Simulation summary

orthorhombic indium(II) sulfide (InS) (Pnnm, #58), Fe(S) defect, 1 of 16 replaced by r²SCAN+rVV10 (remark: doubtful: it relaxed to a cell whose proportions differ from the given one's by over 8%) => total spin magnetic moment of the cell 2 μB, maximum spin magnetic moment on a single atom 2.611 μB
rock-salt magnesium monoxide, Ti(Mg) defect, 1 of 27 replaced by DFT (PBEsol) => total spin magnetic moment of the cell 1.926 μB, maximum spin magnetic moment on a single atom 1.319 μB
Pb3O4 (Pbam), B substituting for O (4-fold site), 1 in 16 by v2-sregTM => total spin magnetic moment of the cell 0.999 μB, maximum spin magnetic moment on a single atom 0.241 μB
monoclinic zinc molybdenum oxide, Rh(Zn) defect, 1 of 4 replaced by r2SCAN meta-GGA => total spin magnetic moment of the cell 1 μB, maximum spin magnetic moment on a single atom 0.336 μB
Sb4Se3Te3, Sn(Sb) defect (site 1 of 4) in a sheet, Sn doping level: 12.5% by r²SCAN+D3(BJ) (remark: doubtful: the moment doesn't fit the electron count, so bands are partly filled on this k-mesh) => total spin magnetic moment of the cell 0.778 μB, maximum spin magnetic moment on a single atom 0.129 μB
L12 Au3Cu, vanadium atom occupying an Au lattice site, 1 of 24 replaced by r2SCAN meta-GGA (remark: doubtful) => total spin magnetic moment of the cell 3.309 μB
wolframite-type ScTaO4 (P2/c), V substituting for Sc, 1 in 4 by DFT (PBEsol) => total spin magnetic moment of the cell 2 μB, maximum spin magnetic moment on a single atom 1.548 μB
tetragonal Na5CuO2Te (P4/mmm, #123), As(Te) defect, 1 of 4 replaced by r2SCAN meta-GGA (remark: doubtful: two programs disagree under PBEsol) => total spin magnetic moment of the cell 1 μB
sinoite (disilicon dinitride oxide), Cd(Si) defect, 1 of 16 replaced by BLYP => total spin magnetic moment of the cell 2 μB, maximum spin magnetic moment on a single atom 0.630 μB
monoclinic InRhF6 (C2/m, #12), V(F)^{×} defect (site 1 of 2), 32-atom simulation cell by r²SCAN+D3(BJ) => total spin magnetic moment of the cell 1 μB, maximum spin magnetic moment on a single atom 0.653 μB
rhombohedral CeC3O6H3 (R3m, #160), V(H)^{×} defect, 26-atom simulation cell by HSE06 hybrid DFT => total spin magnetic moment of the cell 1 μB, maximum spin magnetic moment on a single atom 0.947 μB
trigonal In2Ga5AlP8 (P3m1, #156), V(In)^{×} defect (site 1 of 2), 48-atom simulation cell by AM05 (remark: doubtful: the moment doesn't fit the electron count, so bands are partly filled on this k-mesh) => total spin magnetic moment of the cell 0.554 μB, maximum spin magnetic moment on a single atom 0.083 μB
triclinic cupric tungstate, Ni(W) defect, 1 of 4 replaced by PBEsol+U (remark: not the ground state) => total spin magnetic moment of the cell 3.975 μB, maximum spin magnetic moment on a single atom 0.761 μB
fergusonite lutetium orthoniobate, Pd(Lu) defect, 1 of 4 replaced by r2SCAN meta-GGA => total spin magnetic moment of the cell 1 μB, maximum spin magnetic moment on a single atom 0.609 μB
orthorhombic MgInBr3 (Pnma, #62), Te(Br) defect (1-fold site), Te doping level: 4.17% by DFT (PBEsol) (remark: doubtful: the moment doesn't fit the electron count, so bands are partly filled on this k-mesh) => total spin magnetic moment of the cell 0.668 μB, maximum spin magnetic moment on a single atom 0.159 μB
karrooite (MgTi2O5) (Cmcm), Ga substituting for Mg, 16.7% Ga by r2SCAN meta-GGA => total spin magnetic moment of the cell 1 μB, maximum spin magnetic moment on a single atom 0.089 μB